At the r2SCAN meta-GGA level, a (110) slab of Ga2CaO4 (Pna2_1, No. 33) (remark: may be polar) shows a surface energy σ of 1.31 J/m².
According to DFT (PBEsol), the (210) surface of HfCuSi (Pnma) has a surface energy σ of 1.98 J/m².